Computed values

formula  space group  system  theory  remark  result
triclinic Sr2ZrTaO6  P-1  neutral O monovacancy (site 1 of 3), periodic cell with 30 atoms  HISS  -  density of states within about 0.4 eV of the Fermi level 0.206 states/eV per atom
niggliite (PtSn)  -  Ge-for-Sn substitution, 25% Ge-doped  rVV10  -  density of states within about 0.4 eV of the Fermi level 0.438 states/eV per atom
rhombohedral Sc5Ti3N8  R-3m  Ta-for-Sc substitution (site 3 of 3), 1 of 10 replaced  HSE06  -  density of states within about 0.4 eV of the Fermi level 0.222 states/eV per atom
trigonal Zr6RhSb2  P31m  -  vdW-DF3-opt1  -  density of states within about 0.4 eV of the Fermi level 0.846 states/eV per atom
NiCu2Sn4  R-3m  Co substituting for Cu, 1 in 8  r2SCAN+rVV10  -  density of states within about 0.4 eV of the Fermi level 0.400 states/eV per atom
monoclinic TiTaSe4  C2/m  -  PBEsol  -  density of states within about 0.4 eV of the Fermi level 0.414 states/eV per atom
tetragonal Ba4BiP  P4/mmm  neutral Ba monovacancy, periodic cell with 24 atoms  HSE06  -  density of states within about 0.4 eV of the Fermi level 0.485 states/eV per atom
tetragonal CaTaNi4Pd2  P-4m2  -  PBEsol  -  density of states within about 0.4 eV of the Fermi level 0.832 states/eV per atom; energy of mixing from CaTaPd6 and CaTaNi6 in the P4/mmm structure 25.80 meV/atom
D019 Ni3Sn  -  Sb-for-Sn substitution, 1 of 6 replaced  rev-vdW-DF2  -  density of states within about 0.4 eV of the Fermi level 0.803 states/eV per atom
tetragonal NiAg8  I4/mmm  Au-for-Ag substitution (next to 10 Ag and 2 Ni), 1 of 24 replaced  r²SCAN  -  density of states within about 0.4 eV of the Fermi level 0.382 states/eV per atom
tetragonal Sc3NiAu2  P4/mmm  -  HSE06  -  density of states within about 0.4 eV of the Fermi level 0.524 states/eV per atom
tetragonal MgScZr  P4/nmm  neutral Sc-on-Zr antisite, periodic cell with 24 atoms  OFR2  -  density of states within about 0.4 eV of the Fermi level 0.983 states/eV per atom
cubic TlPdF3  Pm-3m  neutral F self-interstitial, periodic cell with 40 atoms  HSEsol  -  density of states within about 0.4 eV of the Fermi level 0.201 states/eV per atom
rock salt niobium carbide  Fm-3m  Bi-for-Nb substitution, 1 of 16 replaced  r2SCAN+rVV10  -  density of states within about 0.4 eV of the Fermi level 0.316 states/eV per atom
triclinic Y6SnP2S3  P-1  -  PBEsol  -  density of states within about 0.4 eV of the Fermi level 0.309 states/eV per atom
Fe2Si  P-3m1  Pd substituting for Fe (next to 2 Fe and 6 Si), 1 in 24  r²SCAN  doubtful  density of states within about 0.4 eV of the Fermi level 0.434 states/eV per atom; spin polarisation near the Fermi level 8.02 %; net spin moment of the cell 28.3 μB; largest spin moment on one atom 2.810 μB